Calculated properties

At the DFT-PBE level, Fe2CoNi in P4/mmm (ε_biax = -0.5% in the (001) plane) shows a net moment of 2.02 μB per atom.